Calculated properties

ωB97M-V//ωB97X-D3(BJ) run on gaseous As(NH2), name: amidoarsenic (remark: a ground state's spin is unsure) finished: change in cation energy upon geometry optimization from the neutral structure = -0.35 eV, ΔE for anion relaxation from the neutral equilibrium structure = -0.05 eV
RPBE ΔSCF on r²SCAN+rVV10 geometries run on uncovered (110) face of molybdenum, surface Mo atom (bonded to 10 Mo, and to N of the adsorbate; 0.1 Å above the adsorbate-free surface's top heavy atom) beside intact adsorbed NEt3, coverage 0.89 per nm² (remark: its lab check passed, but had no case like this) finished: Mo 3d5/2 binding energy (referenced to the Fermi level, calibrated to one measured line) = 227.77 eV, E_B(Mo 3d5/2) − E_B(substrate Mo 3d5/2) = -0.12 eV
LAK on r²SCAN geometries run on amorphous In-Ga-Zn oxide (In:Ga:Zn = 5:1:6), Zn atom (bonded to 4 O; 3.32 Å from the defect) at an O vacancy holding one H (charge -1; as H on metal; the missing O was bonded to 1 In and 3 Zn; nearest metals Zn at 1.6 Å, Zn at 1.8 Å, In at 2.0 Å, Zn at 2.2 Å and Zn at 3.1 Å) (remark: such values missed their lab check; a learned potential made the glass; it may ionize in a larger cell; metals trap two of the electrons, and in HSE06 such forms are almost never as stable as charge +1) finished: ⁶⁷Zn quadrupolar coupling constant C_Q = 25.6 MHz
RPBE//rev-vdW-DF2 run on Hacac adsorbed on Al/Co-terminated CoAl(110), Hacac: acetylacetone (enol) (remark: the same calculation in rev-vdW-DF2 missed its lab check) finished: adsorption energy E_ads (negative = bound) = 0.30 eV, energy of formation from CH4(g), H2O(g) and H2(g) = 6.42 eV
r²SCAN ΔSCF on r²SCAN+rVV10 geometries run on amorphous SiO2 with 4.1 OH per nm², Al atom (in AlCl; bonded to Cl, and to 3 O of the surface) of the adsorbed product of the step O-H* + O-AlMeCl* → (O)2AlCl* + CH4 (earlier: AlMe2Cl monomer binds at O-H and loses Me as CH4), coverage 0.69 per nm² (remark: not checked against measurements; one small patch, and a learned potential made the glass; the surface is metastable, as it has a lower form; the product may have lower forms) finished: ΔBE(Al 2p3/2) vs. Al bonded to 2 C and Cl in AlMe2Cl(g) = 0.49 eV, initial-state part of the Al 2p3/2 shift (relative to Al bonded to 2 C and Cl in gaseous AlMe2Cl) = 1.08 eV, final-state (screening) part of the Al 2p3/2 shift (relative to Al bonded to 2 C and Cl in gaseous AlMe2Cl) = -0.59 eV
LDA on r²SCAN geometries run on Au (Fm-3m), intrinsic stacking fault on (111) finished: planar fault energy = 33.2 mJ/m²
PBEsol (partly with r²SCAN force constants) + T-matrix and Boltzmann transport run on ZnInGaO4 (R3m), Cr on Ga's site, ordered model, charge +1, 2 unpaired electrons, no free-carrier scattering, 1e20 defects/cm³, 300 K, relaxation-time approximation (remark: the same calculation in r2SCAN missed its lab check on dopants that give free carriers; the defect's scattering is probably a little low; leaves out scattering by the defect's spin or reorientation; the real, disordered material conducts heat much less well) finished: frequency at which the cumulative κ_L reaches 50% of its total = 1.6 THz, phonon MFP Λ at κ_cum/κ_L = 50% = 190 nm
ωB97M-V without VV10//ωB97X-D3(BJ) run on gaseous AlH(OH2), name: aquahydridoaluminium (remark: not checked against measurements; a structure keeps a stray imaginary mode) finished: static isotropic electronic polarizability α_iso = 9.12 Å3
HSE06 on r²SCAN geometries run on amorphous phase of In-Ga-Zn-O with 2:1:1 cation stoichiometry, In atom (bonded to 6 O at 2.16 to 2.26 Å), defect-free, quenched sample 6 (remark: such values missed their lab check, which had only other elements; a learned potential made the glass) finished: C_Q(¹¹⁵In) = 146 MHz
harmonic transition-state theory on optB88-vdW//rev-vdW-DF2 run on reaction chain-C6* → 2 CCC* on Si-terminated tetragonal WSi2(112), chain-C6: a chain of bare carbon atoms (remark: the same calculation in rev-vdW-DF2 missed its lab check on barriers) finished: log10(k_f/s⁻¹) at 200 °C = -12.2, log10(k_f/s⁻¹) at 300 °C = -7.6, log10(k_f/s⁻¹) at 400 °C = -4.4
r²SCAN+rVV10//rev-vdW-DF2 run on the reaction SiH2I2* → SiH2I* + I* on Si-terminated C54-TiSi2(111) (remark: the same calculation in rev-vdW-DF2 missed its lab check; a pose with a barely broken bond is lower; it probably has a faster way to split) finished: energy barrier for the surface reaction from the adsorbed initial state = 0.41 eV
ωB97M-V//ωB97X-D3(BJ) run on an intermediate of the gas-phase ligand exchange MoI4 + AlCl3 → MoClI3 + AlCl2I, triplet, with both the old and the new bonds (remark: not checked against measurements) finished: H(298 K) − ΣH(free reactants, 298 K) = -68.0 kJ mol⁻¹